Calculated properties

HfTaNi4Si4 (space group Cmmm) by WC -> density of states within about 0.4 eV of the Fermi energy 0.553 states/eV per atom, energy relative to the composition-weighted average of HfNi2Si2 and TaNi2Si2 in their I4/mmm forms 4.870 meV per atom